[PBEsol] Pb2Hg5SeTe6 (space group R3m): formation energy = -0.15 eV per atom
[r²SCAN+rVV10] trigonal InNi8CuSn2 (space group P3m1): formation energy = -0.05 eV per atom
[PET-OMat-S (machine-learned potential)] tetragonal MgSc3Cu2 (space group P4/mmm): formation energy = -0.19 eV per atom
[PBEsol+D3(BJ)] tetragonal Li2CdSnS4 (space group I-42m): formation energy = -1.03 eV per atom